First-principles data

- neutral Sc atom interacting with a neutral Ir atom in vacuum, lowest-energy state found, zero impact parameter, as a function of c.m. collision energy: scalar-relativistic Hartree-Fock (remark: not checked against measurements; lacks spin-orbit coupling, which matters here) minimum internuclear distance at a collision energy of 3 eV 1.734 angstrom, minimum internuclear distance at a collision energy of 10 eV 1.512 angstrom, minimum internuclear distance at a collision energy of 30 eV 1.310 angstrom, minimum internuclear distance at a collision energy of 100 eV 1.068 angstrom
- an isolated pair of neutral H and Se atoms, lowest electronic state found, head-on collision, by centre-of-mass energy: scalar-relativistic r²SCAN (remark: not checked against measurements) minimum internuclear distance at a collision energy of 1000 eV 0.1685 angstrom, minimum internuclear distance at a collision energy of 3000 eV 0.0873 angstrom
- neutral B atom interacting with a neutral Pb atom in vacuum, lowest-energy state found, zero impact parameter, as a function of c.m. collision energy: scalar-relativistic Hartree-Fock (remark: not checked against measurements; lacks spin-orbit coupling, which matters here) minimum internuclear distance at a collision energy of 1 eV 1.776 angstrom, minimum internuclear distance at a collision energy of 3 eV 1.662 angstrom, minimum internuclear distance at a collision energy of 10 eV 1.434 angstrom, minimum internuclear distance at a collision energy of 30 eV 1.166 angstrom, minimum internuclear distance at a collision energy of 100 eV 0.880 angstrom
- neutral Be atom interacting with a neutral Fe atom in vacuum, lowest-energy state found, zero impact parameter, as a function of c.m. collision energy: scalar-relativistic Hartree-Fock (remark: not checked against measurements) minimum internuclear distance at a collision energy of 3000 eV 0.1731 angstrom
- neutral Cl atom interacting with a neutral Au atom in vacuum, lowest-energy state found, zero impact parameter, as a function of c.m. collision energy: scalar-relativistic LDA (remark: not checked against measurements) minimum internuclear distance at a collision energy of 1 eV 1.684 angstrom, minimum internuclear distance at a collision energy of 3 eV 1.627 angstrom, minimum internuclear distance at a collision energy of 10 eV 1.496 angstrom, minimum internuclear distance at a collision energy of 30 eV 1.310 angstrom, minimum internuclear distance at a collision energy of 100 eV 1.063 angstrom, minimum internuclear distance at a collision energy of 300 eV 0.840 angstrom
- an isolated pair of neutral Rb and Pb atoms, lowest electronic state found, head-on collision, by centre-of-mass energy: scalar-relativistic MP2 (remark: not checked against measurements; lacks spin-orbit coupling, which matters here) minimum internuclear distance at a collision energy of 1 eV 2.462 angstrom, minimum internuclear distance at a collision energy of 3 eV 2.257 angstrom, minimum internuclear distance at a collision energy of 10 eV 1.916 angstrom, minimum internuclear distance at a collision energy of 30 eV 1.594 angstrom, minimum internuclear distance at a collision energy of 100 eV 1.256 angstrom
- an isolated pair of neutral Li and N atoms, lowest electronic state found, head-on collision, by centre-of-mass energy: scalar-relativistic LDA (remark: not checked against measurements) minimum internuclear distance at a collision energy of 1000 eV 0.1456 angstrom, minimum internuclear distance at a collision energy of 3000 eV 0.0683 angstrom
- an isolated pair of neutral Ti and Hf atoms, lowest electronic state found, head-on collision, by centre-of-mass energy: scalar-relativistic PBE0 (remark: not checked against measurements; lacks spin-orbit coupling, which matters here) minimum internuclear distance at a collision energy of 1 eV 1.746 angstrom, minimum internuclear distance at a collision energy of 3 eV 1.659 angstrom, minimum internuclear distance at a collision energy of 10 eV 1.495 angstrom, minimum internuclear distance at a collision energy of 30 eV 1.300 angstrom, minimum internuclear distance at a collision energy of 100 eV 1.053 angstrom
- an isolated pair of neutral Li and Ba atoms, lowest electronic state found, head-on collision, by centre-of-mass energy: scalar-relativistic LDA (remark: not checked against measurements) minimum internuclear distance at a collision energy of 1 eV 2.244 angstrom, minimum internuclear distance at a collision energy of 3 eV 1.802 angstrom, minimum internuclear distance at a collision energy of 10 eV 1.439 angstrom, minimum internuclear distance at a collision energy of 30 eV 1.123 angstrom, minimum internuclear distance at a collision energy of 100 eV 0.792 angstrom, minimum internuclear distance at a collision energy of 300 eV 0.556 angstrom
- neutral S atom interacting with a neutral Xe atom in vacuum, lowest-energy state found, zero impact parameter, as a function of c.m. collision energy: scalar-relativistic PBE0 (remark: not checked against measurements) minimum internuclear distance at a collision energy of 1 eV 2.145 angstrom, minimum internuclear distance at a collision energy of 3 eV 1.928 angstrom, minimum internuclear distance at a collision energy of 10 eV 1.682 angstrom, minimum internuclear distance at a collision energy of 30 eV 1.435 angstrom, minimum internuclear distance at a collision energy of 100 eV 1.134 angstrom, minimum internuclear distance at a collision energy of 300 eV 0.843 angstrom
- neutral Ba atom interacting with a neutral Lu atom in vacuum, lowest-energy state found, zero impact parameter, as a function of c.m. collision energy: scalar-relativistic LDA (remark: not checked against measurements) minimum internuclear distance at a collision energy of 1000 eV 0.744 angstrom, minimum internuclear distance at a collision energy of 3000 eV 0.550 angstrom
- isolated neutral Li–Li atom pair, lowest-energy state found, zero impact parameter, as a function of c.m. collision energy: scalar-relativistic CCSD(T) (remark: not checked against measurements; less sure, as one determinant describes the pair poorly) minimum internuclear distance at a collision energy of 3 eV 1.247 angstrom, minimum internuclear distance at a collision energy of 10 eV 0.842 angstrom
- an isolated pair of neutral Ti and Pt atoms, lowest electronic state found, head-on collision, by centre-of-mass energy: scalar-relativistic ωB97M-V (remark: not checked against measurements) minimum internuclear distance at a collision energy of 300 eV 0.854 angstrom, minimum internuclear distance at a collision energy of 1000 eV 0.637 angstrom, minimum internuclear distance at a collision energy of 3000 eV 0.4545 angstrom
- an isolated pair of neutral Cd and Cs atoms, lowest electronic state found, head-on collision, by centre-of-mass energy: scalar-relativistic LDA (remark: not checked against measurements) minimum internuclear distance at a collision energy of 1000 eV 0.732 angstrom, minimum internuclear distance at a collision energy of 3000 eV 0.529 angstrom
- neutral V atom interacting with a neutral Rh atom in vacuum, lowest-energy state found, zero impact parameter, as a function of c.m. collision energy: scalar-relativistic MP2 (remark: not checked against measurements; less sure, as one determinant describes the pair poorly; far from CCSD(T), as second order isn't enough) minimum internuclear distance at a collision energy of 1 eV 1.464 angstrom, minimum internuclear distance at a collision energy of 3 eV 1.430 angstrom, minimum internuclear distance at a collision energy of 10 eV 1.343 angstrom
- an isolated pair of neutral F and Ga atoms, lowest electronic state found, head-on collision, by centre-of-mass energy: scalar-relativistic CCSD(T) (remark: not checked against measurements) minimum internuclear distance at a collision energy of 1000 eV 0.4079 angstrom, minimum internuclear distance at a collision energy of 3000 eV 0.2652 angstrom
- neutral Br atom interacting with a neutral Os atom in vacuum, lowest-energy state found, zero impact parameter, as a function of c.m. collision energy: scalar-relativistic CCSD(T) (remark: not checked against measurements) minimum internuclear distance at a collision energy of 300 eV 0.928 angstrom, minimum internuclear distance at a collision energy of 1000 eV 0.685 angstrom, minimum internuclear distance at a collision energy of 3000 eV 0.507 angstrom
- neutral Ge atom interacting with a neutral Nb atom in vacuum, lowest-energy state found, zero impact parameter, as a function of c.m. collision energy: scalar-relativistic Hartree-Fock (remark: not checked against measurements) minimum internuclear distance at a collision energy of 1000 eV 0.616 angstrom, minimum internuclear distance at a collision energy of 3000 eV 0.4388 angstrom
- neutral Si atom interacting with a neutral V atom in vacuum, lowest-energy state found, zero impact parameter, as a function of c.m. collision energy: scalar-relativistic LDA (remark: not checked against measurements) minimum internuclear distance at a collision energy of 1000 eV 0.4389 angstrom, minimum internuclear distance at a collision energy of 3000 eV 0.2874 angstrom
- an isolated pair of neutral K and Ir atoms, lowest electronic state found, head-on collision, by centre-of-mass energy: scalar-relativistic Hartree-Fock (remark: not checked against measurements; lacks spin-orbit coupling, which matters here) minimum internuclear distance at a collision energy of 3 eV 2.007 angstrom, minimum internuclear distance at a collision energy of 10 eV 1.649 angstrom, minimum internuclear distance at a collision energy of 30 eV 1.369 angstrom, minimum internuclear distance at a collision energy of 100 eV 1.085 angstrom
- an isolated pair of neutral La and Hf atoms, lowest electronic state found, head-on collision, by centre-of-mass energy: scalar-relativistic MP2 (remark: not checked against measurements; lacks spin-orbit coupling, which matters here) minimum internuclear distance at a collision energy of 30 eV 1.527 angstrom, minimum internuclear distance at a collision energy of 100 eV 1.251 angstrom
- an isolated pair of neutral Cr and Sb atoms, lowest electronic state found, head-on collision, by centre-of-mass energy: scalar-relativistic ωB97M-V (remark: not checked against measurements) minimum internuclear distance at a collision energy of 1000 eV 0.613 angstrom, minimum internuclear distance at a collision energy of 3000 eV 0.433 angstrom
- neutral Fe atom interacting with a neutral Pd atom in vacuum, lowest-energy state found, zero impact parameter, as a function of c.m. collision energy: scalar-relativistic Hartree-Fock (remark: not checked against measurements) minimum internuclear distance at a collision energy of 1000 eV 0.603 angstrom, minimum internuclear distance at a collision energy of 3000 eV 0.427 angstrom
- neutral Ne atom interacting with a neutral Ga atom in vacuum, lowest-energy state found, zero impact parameter, as a function of c.m. collision energy: scalar-relativistic Hartree-Fock (remark: not checked against measurements) minimum internuclear distance at a collision energy of 1000 eV 0.4241 angstrom, minimum internuclear distance at a collision energy of 3000 eV 0.2782 angstrom